DFT results

compound, space group, functional, result
Ca, "Im-3m, cubic", PBE, DOS within ~0.2 eV of E_F 1.562 states/eV per atom; mean Fermi velocity ⟨v_F⟩ 3.144 10⁵ m/s; C11 14.19 GPa; C12 17.94 GPa; C44 12.22 GPa
PbC, R-3m, LDA, DOS within ~0.2 eV of E_F 0.338 states/eV per atom; mean Fermi velocity ⟨v_F⟩ 7.718 10⁵ m/s